DFT results

LiCu2Si (Fm-3m), (110) surface, 8.0 Å film / PBEsol+D3(BJ) / workfunction 4.0 eV
orthorhombic YNbN2 (010) (Pnma), 4.9 Å thick film / HSE06 / workfunction 3.4 eV
tetragonal Li2AuSn2 (001) (I41/amd), 14.7 Å thick film / BEEF-vdW / workfunction 4.0 eV
SrRuNiO6 (P312), (11-20) surface, 10.0 Å film / LDA (remark: doubtful) / workfunction 6.1 eV
tetragonal BaZn2AlSn (100) (I4mm), 4.6 Å thick film / HSE06 / workfunction 3.4 eV
Zr3NbPd2, film with its surfaces parallel to the (110) planes, ~10 Å slab cut parallel to {110} of the cubic parent structure, with Cu occupying the outermost Pd sites / HISS / workfunction 4.0 eV
Ni3AsS, film with its surfaces parallel to the (010) planes, ~13 Å thick, indexed on the ordered crystal's axes / GAM / workfunction 4.7 eV
YNiIn2 (Cmcm), (001) surface, 3.6 Å film / HSE06 / workfunction 3.8 eV
rhombohedral Co2Pd2Ni (11-20) (R3m), 5.2 Å thick film / HSE12s (remark: doubtful: the run may have ended in a false, metastable or unconverged electronic or spin state) / workfunction 4.5 eV
Fe3B2 (P4/mbm), (101) surface, 7.5 Å film / GGA-PBEsol / workfunction 4.6 eV
cubic Pd6Zn2B (111) (Fm-3m), 18.3 Å thick film / r2SCAN+D3(BJ)-ATM / workfunction 4.7 eV
monoclinic Pt2Ni5Ga2 (110) (C2/m), 13.5 Å thick film / BEEF-vdW / workfunction 5.1 eV
rock-salt GaTe (110) (Fm-3m), 8.2 Å thick film / GGA-PBEsol (remark: doubtful) / workfunction 4.6 eV
orthorhombic Nb2IrPdSi2 (010) (Pmc21), 22.0 Å thick film / HSE06 / workfunction 4.5 eV
monoclinic Ba2Ir2BGe2 (010) (C2/m), 4.3 Å thick film / HSE06 / workfunction 3.7 eV
Sr3In4Ga2 (C2/m), (010) surface, 7.3 Å film / HSE06 / workfunction 3.5 eV
Co2NiAl4 (R3m), (11-20) surface, 5.4 Å film / AM05 (remark: doubtful) / workfunction 4.0 eV
tetragonal Ta4GeSi (101) (P4/mcc), 3.9 Å thick film / r²SCAN / workfunction 4.2 eV
cubic CaCuBi (110) (F-43m), 4.7 Å thick film / optB88-vdW / workfunction 3.1 eV
TiAg, (101) film, about 14 Å thick, with Au for the outermost Ag / r2SCAN-L / workfunction 4.3 eV
monoclinic VNiGe (100) (P21/m), 10.9 Å thick film / LDA / workfunction 4.4 eV
WMoTe4, Ta_W defect in a sheet, 1/6 substitution / vdW-DF3-opt2 / workfunction 5.2 eV
Sc2Al3Ge2, (100) film, about 10 Å thick (on the ordered crystal's own axes), with In for the outermost Al / WC / workfunction 4.1 eV
FePt2Au, film with its surfaces parallel to the (11-20) planes, roughly 8 Å in thickness, outermost Au sites occupied by Ag / LDA / workfunction 4.8 eV
Hf2NiSi2 (P4/mbm), (100) surface, 12.3 Å film / vdW-DF-cx / workfunction 3.8 eV
LiBa2RuO6 (Fm-3m), (110) surface, 8.5 Å film / GGA-PBEsol (remark: doubtful) / workfunction 4.9 eV
Ta5WMo6 (Immm), (001) surface, 13.5 Å film / r²SCAN / workfunction 4.6 eV
CaIn2Ir4Ge4, (001) film, about 13 Å thick (on the ordered crystal's own axes), with Sn for the outermost Ge / r²SCAN / workfunction 4.7 eV
Y5S6 (C2/m), (010) surface, 17.3 Å film / r2SCAN+SOC / workfunction 2.8 eV
monoclinic ZrSeTe (P21/m), freestanding sheet, 2L / optB88-vdW / workfunction 5.1 eV
tetragonal La5Ga4Al (101) (P4/mmm), 3.6 Å thick film / r²SCAN / workfunction 3.0 eV
orthorhombic Mo2CoB2 (100) (Immm), 11.0 Å thick film / r2SCAN+rVV10 / workfunction 4.5 eV